Computed values

compound & system & functional & remark & bond dissociation energy (BDE) at 0 K [eV] \\
\hline
gas-phase dissociation Hthd → (CH3)2CC(OH)CHC(O)C(CH3)3 + CH3 & parent molecule: 2,2,6,6-tetramethyl-3,5-heptanedione (enol) & B2GP-PLYP-D3(BJ)//ωB97X-D3(BJ) & not checked against measurements & 3.10 \\
reaction W(OH)(g) → W(g) + OH(g) & - & CCSD(T)//ωB97X-D3(BJ) & not checked against measurements; includes a large, rough spin-orbit shift; a ground state's spin is unsure & 4.48 \\
removal of one hydrogen atom from an isolated Si$_{2}$H$_{5}$Cl molecule to leave SiH$_{2}$ClSiH$_{2}$ & parent molecule: chlorodisilane & ωB97M-V//ωB97X-D3(BJ) & not checked against measurements & 3.78 \\
the gas-phase dissociation Si(O)HBr → Si(O)H + Br & - & ωB97M-V//ωB97X-D3(BJ) & not checked against measurements & 3.69 \\